Compound & Space group & System & Method & Remark & Net spin moment of the cell [μB] & Largest spin moment on one atom [μB] \\
\hline
rhombohedral Li1 Na1 Nb2 O6 & R3, No. 146 & point defect Hg_Li, 1 in 4 & DFT-PBE & - & 1 & 0.237 \\
Bi2Sb2S3Te3 & - & P substituting for S (next to 3 Sb) in a sheet, 1 in 6 & PBE+D4 & doubtful: the moment doesn't fit the electron count, so bands are partly filled on this k-mesh & 0.778 & 0.190 \\